DFT results

Within HSE06 hybrid DFT, a chromium-for-carbon substitution in zinc-blende silicon carbide (q = +1, 3 unpaired spins, Cr relaxed into an interstitial-vacancy-like geometry) is found to have an on-site force constant of Cr (softest direction) of 14.3 eV/Å², an on-site force constant of Cr (intermediate direction) of 27.7 eV/Å² and an on-site force constant of Cr (stiffest direction) of 27.7 eV/Å².
Within DFT (PBEsol), a chromium-for-boron substitution in zinc-blende boron phosphide (charge state +1, 2 unpaired electrons) (remark: from a small supercell, whose images affect the defect strongly) is found to have an on-site force constant of Cr (in any direction) of 18.8 eV/Å².